Calculations on a neutral missing gallium atom (next to 4 Sb) in Ga7P3As2Sb2 (Cm, No. 8) (42-atom host supercell, chemical potentials taken from the elemental phases) with optPBE-vdW (remark: doubtful: it includes the strain energy of another functional's geometry) yield a defect formation energy of 0.00 eV.
Calculations on a neutral missing germanium atom (next to 2 Ni, 4 Pt and 2 Ru) in RuPt4NiGe4 (Amm2, No. 38) (30-atom host supercell, chemical potentials taken from the elemental phases) with PET-OMat-S (machine-learned potential) yield a defect formation energy of 2.11 eV.
With PBEsol, we obtain for a neutral missing zirconium atom (15-fold site) in Zr2TiPtSi4 (Pm, No. 6) (32-atom host supercell, chemical potentials taken from the elemental phases) a defect formation energy of 3.05 eV.
With HSE06+D3(BJ), we obtain for a neutral missing tellurium atom (site 1 of 2) in ordered PtS0.4Se1.2Te0.4 (Cm, No. 8) (30-atom host supercell, chemical potentials taken from the elemental phases) (remark: doubtful: it includes the strain energy of another functional's geometry) a defect formation energy of 2.57 eV.
With r2SCAN+SOC, we obtain for a neutral missing zinc atom (4-fold site) in La2AgZn3Ga4 (P-4m2, No. 115) (30-atom host supercell, chemical potentials taken from the elemental phases) (remark: doubtful: it includes the strain energy of another functional's geometry) a defect formation energy of 1.76 eV.
Calculations on a neutral Cl-on-Br antisite in Rb2MnCl5Br (I4mm) (36-atom cell, from the pure elements) with r2SCAN yield a defect formation energy of -0.35 eV.
Calculations on a neutral Sc vacancy (13-fold site) in Sc4NiIn3 (P4/mmm) (32-atom cell, from the pure elements) with r2SCAN (remark: doubtful) yield a defect formation energy of 2.12 eV.
With PET-OMat-S (machine-learned potential), we obtain for a neutral missing chromium atom in TiCrAl6 (P4/mmm, No. 123) (32-atom host supercell, chemical potentials taken from the elemental phases) a defect formation energy of 1.04 eV.
Calculations on a neutral N vacancy (next to 1 S and 1 V) in VS2N3Cl2 (P-1) (32-atom cell, from the pure elements) with rVV10 yield a defect formation energy of -0.13 eV.
With PBEsol, we obtain for a neutral copper-on-palladium antisite (13-fold site) in Pd6Cu2Ge (P-62m, No. 189) (27-atom host supercell, chemical potentials taken from the elemental phases) a defect formation energy of 0.18 eV.
With r2SCAN, we obtain for neutral hydrogen at an interstitial site in La3SbO7 (Cmcm, No. 63) (44-atom host supercell, chemical potentials taken from the elemental phases) (remark: doubtful: the cell isn't fully relaxed) a defect formation energy of 1.65 eV.
Calculations on a neutral germanium-on-ruthenium antisite in ordered RuGe0.5Si0.5 (Fm-3m, No. 225) (32-atom host supercell, chemical potentials taken from the elemental phases) with optB86b-vdW (remark: doubtful: it includes the strain energy of another functional's geometry) yield a defect formation energy of 4.16 eV.
With r2SCAN, we obtain for a neutral missing sulfur atom (next to 2 Cd and 2 Pb) in PbCd5S3Se3 (Cm, No. 8) (36-atom host supercell, chemical potentials taken from the elemental phases) a defect formation energy of 2.09 eV.
Calculations on a neutral lattice vacancy (site 4 of 4) in M-carbon (C) (C2/m, No. 12) (32-atom host supercell, chemical potentials taken from the elemental phases) with AM05 (remark: doubtful: it includes the strain energy of another functional's geometry) yield a defect formation energy of 6.76 eV.
With r2SCAN+SOC, we obtain for neutral boron at an interstitial site in MoCuAl10 (P-1, No. 2) (36-atom host supercell, chemical potentials taken from the elemental phases) (remark: doubtful: it includes the strain energy of another functional's geometry) a defect formation energy of 1.01 eV.
With PET-OMAD-S (machine-learned potential), we obtain for a neutral missing copper atom (site 3 of 3) in Ca2Cu4GaSi3 (P-4m2, No. 115) (30-atom host supercell, chemical potentials taken from the elemental phases) a defect formation energy of 0.90 eV.